According to r2SCAN, La2MnZnC (P4/mmm) has an elastic constant C11 of 156 GPa, an elastic constant C12 of 24.7 GPa, an elastic constant C13 of 28.6 GPa, an elastic constant C33 of 154 GPa, an elastic constant C44 of 37.3 GPa and an elastic constant C66 of 21.8 GPa. According to r2SCAN, Fe2AlB2 (#127) (remark: metallic, and in good metals electrons carry most of the heat) has a K/G of 1.47, a longitudinal acoustic velocity of 8.97 km s⁻¹, a transverse elastic wave velocity vt of 5.36 km s⁻¹, a vm of 5.93 km s⁻¹, a T_Debye of 855 K and a minimum lattice thermal conductivity κ_min of 2.6 W/mK. At the r2SCAN+rVV10 level, the Mössbauer signal from 57Fe nuclei in Fe2PdBr8 (#12) shows a Fe Mössbauer shift δ (w.r.t. alpha-Fe) of 0.31 mm/s, a quadrupole splitting ΔEQ of Fe of 1.09 mm/s, a main component Vzz of the EFG tensor at Fe of 5.90 ×10²¹ V/m², a (Vxx − Vyy)/Vzz at the Fe site of 0.82 and a Fe spin moment (atomic sphere) of 3.72 Bohr magnetons. At the r2SCAN level, Ti4CoNi (#123) shows an unscreened plasma energy of the conduction electrons of 4.14 eV, a minimum unscreened plasma energy over polarizations of 3.40 eV, a lowest plasmon energy of 16.19 eV, a solar absorptance αs (opaque) of 40 %, a light transmittance τv of a 10 nm layer of 18 % and a width of the hyperbolic frequency range of 0.00 eV. At the r2SCAN level, Sc6BTe5 (#12) shows a net spin moment of 0.00 μ_B/atom. At the r2SCAN level, ZrCuGeSb (#129) shows a rigidity modulus of 53.6 GPa, an elastic modulus of 138 GPa, a ν of 0.28, a mass density of 7.71 g/cc, a bulk modulus of 104 GPa and a universal anisotropic index of 0.47. According to r2SCAN+rVV10, K7US6 (#146) has a volume per atom of 30.4 Å³ per atom. According to HSE06, TlSeS2 (P1) has a theoretical smallest direct band-gap energy Eg,dir of 1.82 eV, a theoretical band gap in the presence of spin-orbit coupling of 1.26 eV and a theoretical SOC-corrected minimum direct gap of 1.76 eV. At the r2SCAN level, ScZrIn6 (#123) shows an optical reflectivity R at 450 nm of 57 %, an optical reflectivity R at 550 nm of 65 %, an optical reflectivity R at 633 nm of 63 % and an optical reflectivity R at 650 nm of 62 %. At the HSE06 level, C17H15BF2N2O2 (#2) shows a theoretical VBM–CBM gap of 2.53 eV. According to r2SCAN, La2Cu2Au3 (#63) has an optical reflectivity R at 450 nm of 46 %, an optical reflectivity R at 550 nm of 53 %, an optical reflectivity R at 633 nm of 59 % and an optical reflectivity R at 650 nm of 59 %. According to r2SCAN, LaRh2ZnSi (P4/nmm) has a bulk modulus of 136 GPa. At the r2SCAN level, CoIn2 (#123) shows a number of 3d electrons per cobalt atom in filled states of 8.0, an EF-referenced center of mass of the occupied Co 3d partial DOS of -1.95 eV, a number of 5s electrons per indium atom in filled states of 1.1, an EF-referenced center of mass of the occupied In 5s partial DOS of -6.25 eV, a number of 5p electrons per indium atom in filled states of 2.1 and an EF-referenced center of mass of the occupied In 5p partial DOS of -3.74 eV. According to r2SCAN, Mg3Zr3N (#227) has a density of states at the Fermi level of 0.68 per eV per atom. According to r2SCAN+SOC, Mn2NiAuN (P4/mmm) has a magnetocrystalline anisotropy constant of 0.33 MJ/m³ and a magnetocrystalline anisotropy (MCA) of 0.064 meV per magnetic atom. According to r2SCAN, FeRhPtZn (#216) has a volume per atom of 13.7 Å³ per atom. At the r2SCAN+rVV10 level, Tl2Hg2PdCl8 (#12) shows an elastic constant C11 of 47.9 GPa, an elastic constant C12 of 13.3 GPa, an elastic constant C13 of 16.8 GPa, an elastic constant C22 of 38.2 GPa, an elastic constant C23 of 11.0 GPa and an elastic constant C33 of 31.4 GPa. According to r2SCAN, YCuAuGe2 (#119) has a mean net atomic charge of Y from Bader analysis of 1.73 e, a mean net atomic charge of Cu from Bader analysis of 0.01 e, a mean net atomic charge of Au from Bader analysis of -0.88 e and a mean net atomic charge of Ge from Bader analysis of -0.43 e. According to r2SCAN+rVV10, Y4BiAsTe2 (#10) has a shortest Y–As bond length of 2.89 Å, a shortest Y–Bi bond length of 3.05 Å and a shortest Y–Te bond length of 3.06 Å. According to r2SCAN+rVV10, Ba2LaIn2Sb4 (#12) has a plasma frequency ωp of 2.18 eV, an RMS Fermi velocity of 4.03 ×10⁵ m/s, an electrical resistivity times electron MFP of 47.4 ×10⁻¹⁶ Ω m², a minimum plasma energy ħω_p of 1.27 eV, a largest principal value of ωp of 2.84 eV and a resistivity–mean free path product along the best axis of 32.7 ×10⁻¹⁶ Ω m². At the r2SCAN level, NiP4 (#12) shows a real part of the relative permittivity at 633 nm of -0.61 and an imaginary part of the relative permittivity at 633 nm of 12. According to r2SCAN, Y3ScAu2 (#26) has a density of states at the Fermi level of 0.87 per eV per atom. At the r2SCAN level, Nb3Se5 (P1) shows a volume per atom of 21.0 Å³ per atom. According to r2SCAN+SOC, Rb2KBP2 (#15) has a valence-band spin-splitting energy of 0.00 meV, an α (VB spin splitting) of 0.00 eV Å, a conduction-band spin splitting of 0.00 meV and a spin-splitting coefficient αCB of 0.00 eV Å.